Computed values

Y₂O₃, diffusion of interstitial Si, bixbyite, net charge +4; RPA+ on HSE06's orbitals (remark: this method missed its lab check); E_m (3D) 3.01 eV
La2O3, Au migration by the interstitial mechanism, hexagonal, charge +1; HSE06 (remark: this method missed its lab check); diffusion barrier in the (0 0 1) plane 0.52 eV
Si₃N₄, diffusion of interstitial Cr, β-phase, singly positive, unpaired electrons: 5; RPA+ on HSE06's orbitals (remark: this method missed its lab check); activation energy for migration along [0 0 1] 0.09 eV
trigonal Te, Te vacancy migration, path: the easiest; HSE06 on a learned potential's paths; migration energy ΔE_m 0.31 eV